Computed values

Crystal, Space group, System, lab value, Functional, Remark, Result
(101̄0) Ga₃PAs₂ surface, P6₃mc, 3.4 Å slab, -, HSE06@PBE, -, calculated band gap Eg 2.62 eV
ZrTe5, Cmcm, "sheet, 2 layers", -, DFT-LDA, doubtful, cleavage energy 0.16 J m-2
PtIr₃Ge₂Si₂, Pm, -, -, WC, doubtful: it includes the strain energy of another functional's geometry, E_form -0.56 eV atom⁻¹
CdZnO₂, P3m1, "Va_Cd× defect, 36-atom supercell, elemental reference states", -, SevenNet-0 (machine-learned potential), -, defect formation enthalpy ΔHf 4.13 eV
(112̄0) HgMgTe₂ surface, R3m, 6.9 Å slab, -, HSE06@PBE, -, conduction band minimum below the vacuum level 3.69 eV
Pb2SnS2Te, P3m1, -, -, PET-MAD-S 1.6 (machine-learned potential), -, softest optical mode frequency at q = 0 (negative if unstable) 29.20 cm^-1
TaPtAs₂Br₂, Pm, "free-standing 2D crystal, 2-layer-thick film", -, PBE+D3(BJ), -, DOS within ~0.2 eV of EF 0.504 states/eV per atom
TiWTaC₃, I4mm, "Zr_Ta defect, site fraction 1/5", -, DFT (PBE), -, a-axis lattice constant 3.117 Å; lattice constant c 13.26 Å; mean dopant–neighbour distance over the 6 closest atoms 2.253 Å; relative change in volume per atom 0.931 %
(110) Ba₃Sr surface, Fm3̄m, 3.4 Å slab, -, DFT (PBE), -, vacuum work function 2.36 eV
NbSi2C3, P3m1, -, -, PW91, -, DOS within ~0.4 eV of EF 0.369 states/eV per atom
MgZnGe₂O₆, R3, -, -, HSE06@PBE, -, calculated band gap Eg 4.87 eV
(100) KC surface, Immm, 9.3 Å slab, -, HSE03, -, calculated band gap Eg 3.57 eV
B20 RuGe, P213, -, -, PET-OMat-S (machine-learned potential), -, V/N 14.6 Å³ per atom
(0001) beta-Si₃N₄ surface, -, 5.8 Å slab, Si3N4 (amorphous): electron affinity = 2.1 eV, RPBE, -, conduction band minimum below the vacuum level 3.61 eV
3C-SiC, F-43m, "neutral H interstitial, 54-atom cell, C-rich", -, DFT (PBEsol), -, defect formation enthalpy ΔHf 2.29 eV
HfSTe, P3m1, "free-standing 2D crystal, 2-layer-thick film", -, PBE+D3(BJ), doubtful, vacuum work function 4.83 eV